Q: What does r²SCAN give for Ni$_{4}$TiAs$_{2}$ [P4$_{2}$/mnm]?
A: The electrons per atom (filled shells, Ti 3d) is 3.0, the band centre from the Fermi level (filled shells, Ti 3d) is -1.95 eV, the electrons per atom (filled shells, Ni 3d) is 8.9, the band centre from the Fermi level (filled shells, Ni 3d) is -2.14 eV, the electrons per atom (filled shells, As 4s) is 1.6 and the band centre from the Fermi level (filled shells, As 4s) is -12.87 eV.